Calculated properties

Within GGA-PBEsol, Ga-site Ge in D03 GaFe₃ (1 in 8) is found to have a substitution energy of -0.18 eV.
N-site O in trigonal Ti₂N in P-3m1 (1 in 9) was studied in GGA-PBEsol, where its substitution energy equals -1.57 eV.
Within PET-MAD-S 1.6 (machine-learned potential), N-site F in trigonal Ta₂CN in P-3m1 (1 in 8) is found to have a substitution energy of -0.18 eV.
Within r²SCAN+rVV10, Ga-site In (9-fold site) in tetragonal Ga₅Mn in I4/mcm (1 in 20) (remark: doubtful: it includes the strain energy of another functional's geometry) is found to have a substitution energy of 0.17 eV.
Within r²SCAN+D3(BJ)-ATM+SOC, In substituting for Au (site 2 of 3) in BaAu12 in C2/m (1 in 24) (remark: doubtful: it includes the strain energy of another functional's geometry) is found to have a substitution energy of -0.47 eV.
Within PET-OMat-S (machine-learned potential), La-site K in cubic ZnLa₂Ge in Fm-3m (1 in 16) is found to have a substitution energy of 1.56 eV.
Within GGA-PBEsol, Bi-site Sb in tetragonal BiCu₂LaO₂Se₂ in P4mm (1 in 4) is found to have a substitution energy of 0.16 eV.
Within HSE06, P-site Ge in rhombohedral Ni₂BaP₂O₈ in R-3 (1 in 8) (remark: not the ground state; doubtful: it includes the strain energy of another functional's geometry) is found to have a substitution energy of 5.76 eV.